Simulation summary

Task: estimate the rev-vdW-DF2 result for O2 on the Ru(10-15) surface at a 2,3-dimethyl-1,3-butadiene precoverage of 1.2 molecules nm⁻² (1.69 nm² cell, dmbd: 2,3-dimethylbutadiene) (remark: an adsorbed state may be short-lived; it may split as it lands).
Answer: shortest O-Ru distance (adsorbate O, surface Ru) 1.93 Å and O–O bond length in the adsorbate 1.45 Å